Simulation summary

* MgS (P63mc), -2% biaxial strain in the (0001) plane: DFT-PBEsol electron band mass 0.26 mₑ